Simulation summary

DD-PBE0 on HSE06 geometries run on monoclinic HfO2 [P21/c], Zr on Hf's site, charge -1, spin 1/2, about C1 symmetry, nucleus: Hf with 7 O at 2.05 to 2.25 Å, 3.57 Å from the atom with the most spin (remark: hardly checked against measurements for such a metal; the orbital term is left out, and may be large; the isotropic part lacks core polarization) finished: isotropic ¹⁷⁷Hf hyperfine coupling a = 7.50 MHz, axial ¹⁷⁷Hf hyperfine coupling b (A∥ = a + 2b) = 0.29 MHz